Computed values

According to r2SCAN, CoH3Ti (Cmcm) (remark: the crystal is unstable) has an energy cost of H2 loss of -0.20 eV per molecule. At the r2SCAN level, AgBr2Cs (Cmcm) shows a net magnetization of 0.00 Bohr magnetons per atom. At the r²SCAN+rVV10 level, As2CdGe2MgP2 (C2) shows a formation energy of -0.25 eV per atom. At the HSE06 level, Co2GeS4 (I-42m) shows a theoretical Eg (direct) of 2.87 eV. At the rev-vdW-DF2 level, Sc2CrCo3 (P63/mmc) shows a site magnetic moment (max.) of 0.60 μ_B, a Js of 0.00 T, a spin polarization ratio at the Fermi energy (absolute value) of 0.00 % and a ferromagnetic stabilization energy relative to the lowest competing magnetic order of -4 meV per magnetic atom. At the r²SCAN+U level, Li2Mo3Ni2O12 (C2/c) shows a modulus of elasticity in shear of 37 GPa and a modulus of elasticity of 94 GPa. At the r²SCAN+rVV10 level, Bi5Ge2 (C2/m) shows a crystal density of 9.19 g/cm3, an energy relative to competing phases of 163 meV per atom, a cohesive energy of the solid of 2.82 eV per atom and a N(EF) of 0.38 per eV per atom. According to r²SCAN+U+rVV10, Ni2O5Sn (P2/c) has a theoretical band gap Eg of 0.47 eV. At the r2SCAN level, the (120) surface of Ba3SiO (Pnma) (remark: perhaps lowered by a distortion) shows an E_surf of 0.55 J/m². According to HSE06, ZnIn2S4 (I-4) has a theoretical band gap Eg of 2.65 eV. Measurements on ZnIn2S4 (phase not stated) find a band gap of 2.2 eV. According to r²SCAN+U, Cr2O6Sb (P4_2/mnm) has a volume per atom of 10.3 A^3/atom. According to r2SCAN, CoIr2Mn (P4/mmm) has a volume per atom of 13.1 A^3/atom. At the HSE06 level, Ca2Fe2TaN5 (C2) shows a site magnetic moment (max.) of 3.54 μ_B, a Js of 0.00 T and a ferromagnetic stabilization energy relative to the lowest competing magnetic order of -375 meV per magnetic atom. According to r²SCAN+rVV10, BaBiS2F (P4/nmm) has a theoretical Eg (direct) of 1.07 eV. At the r2SCAN level, NSc (P6_3/mmc) shows a formation energy of -2.05 eV per atom. Experiment gives NSc (Fm-3m) a formation enthalpy of -75 kcal/mol (298 K). According to r2SCAN, AlGa2Ho4Si2 (Cmcm) has a crystal density of 7.64 g/cm3, an energy relative to competing phases of 36 meV per atom and a N(EF) of 0.49 per eV per atom.